First-principles data

We ran r2SCAN meta-GGA on In diffusing by the vacancy mechanism in hexagonal pentatitanium trisilicide (No. 193) (Ti-site substitutional–vacancy pair, vacancy also on the Ti site) (remark: not checked against measurements) and found that its solute–vacancy binding energy (positive = attractive) is 0.30 eV.
We ran PBEsol on r2SCAN geometries on K diffusing by the vacancy mechanism in trigonal tantalum hemicarbide (No. 164) (Ta-site substitutional–vacancy pair, vacancy also on the Ta site) (remark: not checked against measurements) and found that its solute–vacancy binding energy (positive = attractive) is 2.86 eV.
When Rh diffusing by the vacancy mechanism in trigonal Ni₂Al₃ (No. 164) (Al-site substitutional–vacancy pair, vacancy also on the Al site) is calculated with RPBE on r2SCAN geometries (remark: not checked against measurements; the host rearranges differently round the pair and the lone vacancy; in the lowest pair an atom of Ni has filled the Al vacancy and left its own site empty), the solute–vacancy binding energy (positive = attractive) is 0.35 eV.
We ran r2SCAN meta-GGA on Si diffusing by the vacancy mechanism in cubic rhodium aluminide (No. 221) (Al-site substitutional–vacancy pair, vacancy also on the Al site) (remark: not checked against measurements) and found that its solute–vacancy binding energy (positive = attractive) is 0.33 eV.
We ran r2SCAN meta-GGA on Ag migration by the vacancy mechanism in RuSi (Pm-3m) (on Si's site, paired with a vacancy of Si) (remark: not checked against measurements; may not be converged with the cell's size) and found that its solute–vacancy binding energy (positive = attractive) is -0.31 eV.
We ran optB86b-vdW on r2SCAN geometries on Mo migration by the vacancy mechanism in Ru2Al3 (I4/mmm) (on Ru's site, paired with a vacancy of Ru) (remark: not checked against measurements) and found that its solute–vacancy binding energy (positive = attractive) is 0.26 eV.
When Ca diffusing by the vacancy mechanism in hexagonal tantalum nitride (No. 187) (Ta-site substitutional–vacancy pair, vacancy also on the Ta site) is calculated with optB86b-vdW on r2SCAN geometries (remark: not checked against measurements; a structure wasn't relaxed in its final electronic state), the solute–vacancy binding energy (positive = attractive) is 0.85 eV.
We ran RPBE on r2SCAN geometries on V migration by the vacancy mechanism in MoN (Pnma) (on Mo's site, paired with a vacancy of Mo, axes b < c < a) (remark: not checked against measurements; the perfect host can distort, which makes this less sure) and found that its solute–vacancy binding energy (positive = attractive) is -0.04 eV.